Mo2Ni3Si (R-3m) / r2SCAN / calculated band gap 0.00 eV
RhAl3O6 (R-3, #148) / r2SCAN+rVV10 / calculated band gap 2.85 eV